optB88-vdW//rev-vdW-DF2 run on W(110): cyclo[CH(O)CH2CH2CHCHCH]* → cyclo[CCHCH(O)CH2CH2CH]* + H* (remark: not checked against measurements) finished: reaction energy E_rxn, non-interacting separate adsorbates = -0.54 eV
optB88-vdW//rev-vdW-DF2 run on Al(CH2CHCH2)(N(CH3)2)* → Al(CH2CHCH2)* + N(CH3)2* on Al/Ni-terminated NiAl(110) (remark: this method puts whole depositions too far uphill) finished: reaction energy E_rxn, non-interacting separate adsorbates = 0.84 eV
rev-vdW-DF2 run on loss of one H atom from adsorbed CH2C(O)CHC(CH2)O to the Ru(0001) surface, leaving CH2C(O)CHC(CH)O* and H*, at an oxygen precoverage of 3.9 atoms per nm², cell cross-section 1.02 nm^2 (remark: not checked against measurements) finished: reaction energy E_rxn, non-interacting separate adsorbates = 1.05 eV
optB88-vdW//r2SCAN+rVV10 run on clean (001) surface of C54-TiSi2, reaction Ru(acac)2(CO)2 → Ru(acac)(CO)2* + acac* (with further changes of bonds; Ru(acac)2(CO)2 = bis(acetylacetonato)dicarbonylruthenium), simulation cell cross-section 1.57 nm² (remark: not checked against measurements; other bonds change too; the slab has a lower form) finished: adsorbed-product state energy with respect to the isolated reactants = -4.26 eV